At the PBE0-D3(BJ)//ωB97X-D3(BJ) level, the unimolecular decomposition of PH2Br(g) to PH2(g) and Br(g) (remark: not checked against measurements) shows a bond dissociation energy at 0 K of 2.74 eV.
According to r²SCAN + SOC, B6La (Pm-3m) (r²SCAN geometry) has a product ρλ of resistivity and mean free path (constant mean free path) of 16.5 ×10⁻¹⁶ Ω m².
At the optB88-vdW//rev-vdW-DF2 level, CH2NH2* → CH2* + NH2* on Si-terminated IrSi(011) (b < a < c) (remark: not checked against measurements) shows a reaction energy (each species adsorbed separately) of -0.44 eV.
According to transition-state theory on r²SCAN+rVV10 with RPBE's prefactor, one adsorbed Ta atom on an Ni(111) substrate (remark: this method missed its lab check on barriers; only a scale, as the barrier is under 3 kT) has a rate per path of hopping in the easiest direction (250 °C) of 1.2e+11 s⁻¹ and a rate per path of hopping in the easiest direction (400 °C) of 2.3e+11 s⁻¹.